Compound  System  Method  Remark  Quadrupole coupling C_Q of ¹⁷O [MHz]
amorphous InGaZnO_x (In/Ga/Zn molar ratio 4/2/3)  O atom (bonded to 2 In and 1 Zn; 3.75 Å from the defect) at an O vacancy with one H 3.4 Å away (charge -1; as H on metal; the missing O was bonded to 1 In, 1 Ga and 2 Zn; the metals nearest to the vacant site are In at 1.4 Å, In at 2.1 Å, In at 2.1 Å, Zn at 3.0 Å and Ga at 3.4 Å)  HSE06 on r2SCAN geometries  such values missed their lab check; a learned potential made the glass; metals trap two of the electrons, and in HSE06 such forms are almost never as stable as charge +1  5.62